DFT results

Compound  Symmetry  System  Method  Remark  Result
CaPbSeO6  P312  -  r2SCAN  doubtful  hole eff. mass (directional harmonic avg.) 4.553 m_0
Ag-Cu compound AgCu7  P-6m2, No. 187  -  r2SCAN  -  electronic DOS in a window of about ±0.2 eV centered on the Fermi energy 0.295 states/eV per atom
MgHfNbC  P2/m  -  HSE06  -  ΔH_f -0.45 eV/atom
ordered Sr1.5Ca1.5Zn  Pmmm, No. 47  -  r2SCAN  -  volumetric mass density 2.836 g/cm³; ⟨d_NN⟩ 3.413 angstrom; a 5.488 angstrom; lattice parameter b 9.993 angstrom; lattice parameter c 10.97 angstrom
B7NP6  I-4m2, No. 119  -1.5% isotropic strain within the (001) plane  SevenNet-0 (machine-learned potential)  -  volume 10.7 Å³ per atom
CrTi2HfN4  Cmmm  -  r2SCAN+rVV10  -  net magnetization 0.21 μB per atom
Hf5TeS3  Cm, No. 8  -  PBEsol  -  volume 19.9 Å³ per atom
TiSTe  P3m1, No. 156  at the lattice parameters of HfSTe  r2SCAN+D3(BJ)  -  calculated energy gap 0.19 eV
V4Nb2MoWTe16  Amm2, No. 38  -  r2SCAN+rVV10  -  ΔH_f -0.38 eV/atom
Hg2Zn2S3Te  Cm, No. 8  -  SevenNet-l3i5 (machine-learned potential)  -  G_Hill 16.61 GPa; Hill Young's modulus E_H 44.95 GPa; Poisson's ratio from the Hill-averaged bulk and shear moduli 0.353; longitudinal sound speed in the polycrystalline material 3.463 km/s; v_t (polycrystal) 1.649 km/s; Debye temperature (elastic) 187.2 K
α-sodium monouranate  -  +3% shear deformation between [010] and [100]  r2SCAN  -  hole eff. mass (directional harmonic avg.) 3.331 m_0; energy relative to the unstrained structure 1.164 meV atom⁻¹; shear stress component 0.899 GPa
As4GeS8  F-43m  at 1.5 GPa  HSE06  -  a 10.43 angstrom; volumetric mass density 3.677 g/cm³; ⟨d_NN⟩ 2.326 angstrom; minimum first-shell coordination distance d_min of As 2.401 angstrom; maximum distance from As to its first-shell neighbors 2.752 angstrom; dilatation ΔV/V -3.132 %
CF3I  Cmce, No. 64  P = 0.5 GPa  r2SCAN+rVV10  -  volume 18.6 Å³ per atom
monoclinic hafnia  -  -2.25% (001) biaxial strain, out-of-plane dimension fixed  mBJ  -  effective mass of electrons 1.22 m_0
Zn4P (zinc phosphide)  Pm-3m, No. 221  -  r2SCAN  -  electronic DOS in a window of about ±0.2 eV centered on the Fermi energy 0.359 states/eV per atom
CdTi2C (cadmium titanium carbide)  R-3m, No. 166  -  PBEsol  -  electronic DOS in a window of about ±0.2 eV centered on the Fermi energy 0.497 states/eV per atom; average Fermi velocity 3.218 10⁵ m/s
BaCaPb4  Pnma  -  r2SCAN  -  maximum distance from Ca to its first-shell neighbors 3.823 angstrom
RuAg2O2F4  C2/m, No. 12  -  r2SCAN  -  volume 14.6 Å³ per atom
Zr-Pt-In compound Zr4PtIn3  P4/mmm, No. 123  -  HSE06  -  wavenumber of the lowest-lying optical phonon at the Brillouin zone centre (negative if imaginary) 51.32 cm^-1
ScAgLi2  Fm-3m  on the lattice of ScAgZn2  HSE06  -  electronic DOS in a window of about ±0.2 eV centered on the Fermi energy 0.952 states/eV per atom
WVS2Te2  P-6m2, No. 187  non-spin-polarized  r2SCAN  -  calculated energy gap 0.00 eV
Ti-Mn compound TiMn2  Fd-3m, No. 227  ++−− spin pattern  PBEsol  -  a 6.636 angstrom; volumetric mass density 7.171 g/cm³; ⟨d_NN⟩ 2.481 angstrom
VPt4Se8Te2  P3m1, No. 156  -  optB88-vdW  doubtful: it includes the strain energy of another functional's geometry  ΔH_f -0.32 eV/atom
ordered GaTe0.5S0.5  P-6m2, No. 187  ordering with P3m1 symmetry, 0% of pairs unlike  r2SCAN+D3(BJ)  -  volume 25.7 Å³ per atom